Simulation summary

r2SCAN+rVV10 predicts that tetragonal cesium thallium bismuth bromide Cs$_{2}$TlBiBr$_{6}$ [P4/m, No. 83] has an E$_{f}$ of -1.33 eV per atom. r2SCAN meta-GGA gives monoclinic KNO$_{3}$ [C2/c, No. 15] an E$_{f}$ of -1.04 eV per atom. In the lab, KNO3 (niter, Pnma) shows a formation enthalpy of -117.76 kcal/mol (298 K). r2SCAN meta-GGA predicts that BaTe4O12 [Im-3] has an E$_{f}$ of -1.12 eV per atom. r2SCAN meta-GGA predicts that tetragonal molybdenum germanide Mo$_{5}$Ge$_{3}$ [I4/mcm, No. 140] has an E$_{f}$ of -0.10 eV per atom. r2SCAN+D4 gives CuHgSBr [Pmma] an E$_{f}$ of -0.37 eV per atom. r2SCAN meta-GGA predicts that orthorhombic technetium cobalt germanide Tc$_{6}$CoGe [Pmm2, No. 25] has an E$_{f}$ of -0.01 eV per atom. r2SCAN+rVV10 gives CaAgVO4 [Cmcm] an E$_{f}$ of -2.44 eV per atom. r2SCAN meta-GGA predicts that monoclinic Hg$_{3}$AgTe$_{3}$I [Cm, No. 8] has an E$_{f}$ of -0.20 eV per atom. r2SCAN meta-GGA predicts that tetragonal radium tin oxide Ra$_{2}$SnO$_{4}$ [I4/mmm, No. 139] has an E$_{f}$ of -2.49 eV per atom. DFT (PBEsol) gives orthorhombic intermetallic LaCoSn$_{2}$ [Cmcm, No. 63] an E$_{f}$ of -0.56 eV per atom. r2SCAN meta-GGA gives rhombohedral hafnium tantalum carbide HfTaC$_{2}$ [R$\bar{3}$m, No. 166] an E$_{f}$ of -0.93 eV per atom. r2SCAN meta-GGA gives hexagonal intermetallic Mg$_{3}$Ga [P6$_{3}$/mmc, No. 194] an E$_{f}$ of -0.09 eV per atom. r2SCAN meta-GGA predicts that Li3AsSe4 [I-42m] has an E$_{f}$ of -0.83 eV per atom. r2SCAN+rVV10 predicts that BaZnTh2N4 [P-3m1] has an E$_{f}$ of -1.30 eV per atom. r2SCAN meta-GGA predicts that BaIn2 [P6/mmm] has an E$_{f}$ of -0.60 eV per atom. r2SCAN meta-GGA predicts that trigonal calcium thorium aluminum carbide CaThAl$_{4}$C$_{4}$ [P$\bar{3}$m1, No. 164] has an E$_{f}$ of -0.36 eV per atom. r2SCANh predicts that triclinic lithium nickel iron oxide Li$_{4}$Ni$_{3}$FeO$_{8}$ [P$\bar{1}$, No. 2] has an E$_{f}$ of -1.71 eV per atom. r2SCAN meta-GGA gives zincblende ZnTe an E$_{f}$ of -0.57 eV per atom. Experiment gives it a formation enthalpy of -120.5 kJ/mol (zincblende, 298 K). r2SCAN meta-GGA gives Ba5Al5Pb [P-6m2] an E$_{f}$ of -0.44 eV per atom. r2SCAN+rVV10 predicts that KSb(PO4)2 [R-3] has an E$_{f}$ of -2.22 eV per atom. r2SCAN meta-GGA predicts that tetragonal magnesium manganese germanide MgMnGe [P4/nmm, No. 129] has an E$_{f}$ of -0.30 eV per atom. r2SCAN meta-GGA predicts that tetragonal calcium copper nitride CaCuN [P4/mmm, No. 123] has an E$_{f}$ of -0.57 eV per atom. r2SCAN meta-GGA gives trigonal PbRbBO$_{3}$ [P3, No. 143] an E$_{f}$ of -1.94 eV per atom. r2SCAN+rVV10 predicts that chalcostibite-type CuSbSe$_{2}$ has an E$_{f}$ of -0.25 eV per atom. In experiments on it, the formation enthalpy is -98.5 kJ/mol (298 K, EMF).